* gas-phase dissociative ionization e⁻ + nOctSH → CH3CH2CH2CH2CH2CH2CH2CH2S⁺ (rearranged) + H + 2 e⁻, parent molecule: 1-octanethiol: CCSD(T)//ωB97X-D3(BJ) (remark: not checked against measurements) minimum energy thermochemically required for the reaction at 0 K 10.26 eV
* gas-phase dissociative ionization e⁻ + ZnH(tBu) → ZnH⁺ + tBu + 2 e⁻: PBE0-D3(BJ)//ωB97X-D3(BJ) (remark: not checked against measurements) minimum energy thermochemically required for the reaction at 0 K 10.27 eV
* Cr⁺ + OH + 2e⁻ product channel in the electron ionization of gas-phase Cr(OH): ωB97M-V//ωB97X-D3(BJ) (remark: not checked against measurements) minimum energy thermochemically required for the reaction at 0 K 10.41 eV
* gas-phase dissociative ionization e⁻ + CF3C≡CH → CF2CCH⁺ + F + 2 e⁻, parent molecule: 3,3,3-trifluoropropyne: PBE0-D3(BJ)//ωB97X-D3(BJ) minimum energy thermochemically required for the reaction at 0 K 13.00 eV
* the gas-phase ion-pair formation e⁻ + B(OH)2 → B(OH)⁺ + OH⁻ + e⁻: CCSD(T)//ωB97X-D3(BJ) (remark: not checked against measurements) minimum energy thermochemically required for the reaction at 0 K 12.07 eV
* the gas-phase dissociative electron attachment e⁻ + guan → (CH3)2CHNC(N(CH3)2)NC(CH3)2 + H⁻, parent molecule: the neutral radical of the N,N'-diisopropyl-2-dimethylamidoguanidinato ligand: PBE0-D3(BJ)//ωB97X-D3(BJ) (remark: not checked against measurements) minimum energy thermochemically required for the reaction at 0 K 0.57 eV
* the gas-phase dissociative electron attachment e⁻ + CH2F → CH2 + F⁻: PBE0-D3(BJ)//ωB97X-D3(BJ) (remark: not checked against measurements) minimum energy thermochemically required for the reaction at 0 K 1.90 eV
* gas-phase ion-pair formation e⁻ + HfF4(py) → HfF4⁻ + pyridine⁺ + e⁻, py: pyridine: r²SCAN-D4//ωB97X-D3(BJ) (remark: not checked against measurements) minimum energy thermochemically required for the reaction at 0 K 9.50 eV